| formula | symmetry | method | hole effective mass at 2° from the normal to the ab plane [m_0] | hole band mass in a direction inclined at 2° to [100] [m_0] | m_h* (∥ b) [m_0] |
|---|---|---|---|---|---|
| Rb2PbSnCl6 | P21/c | r²SCAN+rVV10 | 0.30 | 0.34 | 0.35 |